{"compound": "cubic intermetallic FeCoPd2", "space_group": "Fm-3m", "method": "PBEsol", "mean density of states in a window of roughly ±0.2 eV centred on E_F [states/eV per atom]": 1.570, "average Fermi velocity [10⁵ m/s]": 2.158, "spin polarisation of the electronic states near the Fermi level [%]": -87.14, "maximum spin magnetic moment on a single atom [Bohr magnetons]": 3.067}